Crystal, Symmetry, Functional, DOS within ~0.2 eV of EF [states/eV per atom]
HfTaW2Si2, Fmm2, r2SCAN+SOC, 0.661